DFT results

## trigonal TaNb3V2C3 in P3m1
rVV10 results
DOS near E_F (about ±0.2 eV): 0.485 states/eV per atom